r2SCAN, with a whole hole gives TiMnH (space group P4/nmm) (element: Mn, hole: whole) an absorption cross-section at the first Mn K-edge peak with a full core hole of 0.0152 Mb.